Calculated properties

1. non-crystalline InGaZnO<sub>4</sub> formed by cooling at 3 kelvin per picosecond, O atom (bonded to 3 In and 1 Zn; 3.96 Å from the defect) at interstitial H (charge -1; as a hydroxyl; nearest metals Ga at 2.4 Å, In at 2.5 Å, In at 2.8 Å, In at 3.2 Å and Zn at 3.3 Å): r2SCAN (remark: not checked against measurements; a learned potential made the glass; it may ionize in a larger cell; metals trap two of the electrons, and in HSE06 such forms are almost never as stable as charge +1; includes a lasting rearrangement of the glass; without the cell's charged background, about 0.2 eV higher per unit of positive charge; with the core hole its sign may differ) initial-state O 1s binding-energy shift (relative to its element's mean in the defect-free film) -0.31 eV, initial-state O 1s binding-energy shift (relative to the same atom without the defect) -0.11 eV